Simulation summary

crystal & symmetry & case & functional & remark & adsorption energy per N atom relative to ½ N2 (negative = bound, no ZPE) [eV] \\
\hline
tetragonal niobium phosphide & I41md & freestanding 0.67-nm-thick (100)-oriented thin film, 4 atomic layers thick, top surface covered by an ordered nitrogen overlayer at 2.6 atoms nm⁻² & RPBE on rescaled r²SCAN geometries & not checked against measurements & -1.16 \\